Sc35NbSb18P18 (P3m1); r2SCAN; density 4.66 g/cm³; energy above competing phases 33 meV/atom; cohesive energy 4.89 eV/atom; states at Fermi level 0.29 per eV per atom
Al2 Ni1 S4 (P-3m1); r2SCAN+rVV10; density 2.96 g/cm³; energy above competing phases 15 meV/atom; cohesive energy 4.56 eV/atom
Mn3 Nb1 Pd12 (P4/mmm); r2SCAN; density 10.64 g/cm³; energy above competing phases 10 meV/atom; cohesive energy 4.48 eV/atom; states at Fermi level 0.55 per eV per atom
Ga2 Pt5 Zn1 (Cmmm); r2SCAN; density 16.68 g/cm³; energy above competing phases 2 meV/atom; cohesive energy 5.03 eV/atom; states at Fermi level 0.14 per eV per atom
Hg8 Rh1 Se12 Zn3 (P1); r2SCAN+rVV10; density 7.41 g/cm³; energy above competing phases 96 meV/atom; cohesive energy 2.38 eV/atom
FeIn24Si11S36 (P1); r2SCAN+rVV10; density 3.95 g/cm³; energy above competing phases 112 meV/atom; cohesive energy 3.78 eV/atom
Ni3Ga7 (Im-3m); r2SCAN; density 7.55 g/cm³; energy above competing phases 30 meV/atom; cohesive energy 3.68 eV/atom; states at Fermi level 0.21 per eV per atom
Sc3Mg3In2 (R3m); r2SCAN+rVV10; density 4.14 g/cm³; energy above competing phases 43 meV/atom; cohesive energy 3.22 eV/atom; states at Fermi level 0.44 per eV per atom
Te2 Y3 (C2/m); r2SCAN+rVV10; density 5.59 g/cm³; energy above competing phases 140 meV/atom; cohesive energy 4.75 eV/atom; states at Fermi level 0.59 per eV per atom
Hf1 Ta2 Te6 (P-31m); vdW-DF-cx; density 9.01 g/cm³; energy above competing phases 50 meV/atom; states at Fermi level 0.57 per eV per atom
La3Mg3Ru2 (P4/mmm); r2SCAN+rVV10; density 5.82 g/cm³; energy above competing phases 107 meV/atom; cohesive energy 4.05 eV/atom; states at Fermi level 0.48 per eV per atom
Al1 O48 Sr16 Ta8 Y7 (I4/m); r2SCAN; density 6.39 g/cm³; energy above competing phases 30 meV/atom; cohesive energy 6.67 eV/atom